{"formula": "Rh3CuZn4", "sg": "No. 139", "xc": "DFT-r2SCAN", "magnetization M [μ_B/atom]": 0.00}
{"formula": "Ru4ZnP2", "sg": "No. 62", "xc": "DFT-r2SCAN", "magnetization M [μ_B/atom]": 0.00}
{"formula": "MoBe4Cd3Sn8P16", "sg": "No. 82", "xc": "r2SCANh", "magnetization M [μ_B/atom]": 0.00}
{"formula": "Fe7GaAl4", "sg": "No. 123", "xc": "DFT-r2SCAN", "magnetization M [μ_B/atom]": 0.59}
{"formula": "Sc2AgSe", "sg": "No. 194", "xc": "DFT-r2SCAN", "magnetization M [μ_B/atom]": 0.00}
{"formula": "Sr2Cu5Al5", "sg": "No. 38", "xc": "DFT-r2SCAN", "magnetization M [μ_B/atom]": 0.00}
{"formula": "RaAu2Bi4", "sg": "No. 136", "xc": "r2SCAN+rVV10", "magnetization M [μ_B/atom]": 0.00}
{"formula": "NdP3O9·3H2O", "sg": "No. 174", "xc": "DFT-r2SCAN", "remark": "4f moments left out", "magnetization M [μ_B/atom]": 0.00}